DFT results

Task: estimate the PBEsol on HSE06 geometries result for B on Si's site next to interstitial Co in diamond cubic Si [Fd-3m] (charge 0, spin 1, about C3v symmetry, nucleus: Si with 4 Si at 2.35 to 2.37 Å, 4.63 Å from the atom with the most spin, mean of 3 alike).
Answer: net spin on the atom (in its Voronoi cell) 0.015 electrons

Task: estimate the r²SCAN on HSE06 geometries result for the $\mathrm{C_{O}}$ defect in m-hafnium oxide (charge +1, spin 1/2, on the O site with 3 Hf at a mean 2.08 Å, about C1 symmetry, nucleus: O with 3 Hf at 2.04 to 2.10 Å, 2.76 Å from the atom with the most spin).
Answer: net spin on the atom (in its Voronoi cell) 0.029 electrons

Q: What does r²SCAN on HSE06 geometries give for C on O's site next to C on O's site in α-quartz SiO2 [P3221] (charge +1, spin 1/2, about C1 symmetry, nucleus: Si with 3 O at 1.60 to 1.61 Å and 1 C at 1.87 Å, 1.87 Å from the atom with the most spin) (remark: this charge is never the stable one)?
A: The net spin on the atom (in its Voronoi cell) is 0.027 electrons.

Q: What does PBEsol on HSE06 geometries give for a $\mathrm{O_{C}}$-$\mathrm{V_{Si}}$ pair in 3C-silicon carbide (3C polytype, charge -1, spin 1/2, about Cs symmetry, nucleus: Si with 4 C at 1.83 to 1.91 Å, 1.83 Å from the atom with the most spin) (remark: not a gapped ground state in this method)?
A: The net spin on the atom (in its Voronoi cell) is 0.007 electrons.

Q: What does DD-PBE0 on HSE06 geometries give for the $\mathrm{Ti_{i}}$ defect in β-silicon nitride (charge 0, spin 1, about Ci symmetry, nucleus: Si with 4 N at 1.73 to 1.74 Å, 3.47 Å from the atom with the most spin, mean of 2 alike, the higher in isotropic coupling's size of 2 such) (remark: this charge is never the stable one)?
A: The net spin on the atom (in its Voronoi cell) is 0.009 electrons.

Task: estimate the r²SCAN on HSE06 geometries result for the $\mathrm{Zn_{Ga}}$ defect in IGZO [P2/m] (Ga and Zn ordered in rows, charge +1, spin 1, about Cs symmetry, nucleus: Zn with 5 O at 1.93 to 2.18 Å, part of the defect, 2.07 Å from the atom with the most spin) (remark: a mean over unlike nuclei or directions).
Answer: net spin on the atom (in its Voronoi cell) 0.038 electrons